DFT results

compound, symmetry, system, theory, lowest optical-branch frequency at the BZ center (negative for an imaginary mode) [cm^-1]
B2 CoGa, Pm-3m, +2% uniaxial strain along [001], PET-OMAD-S (machine-learned potential), 234.4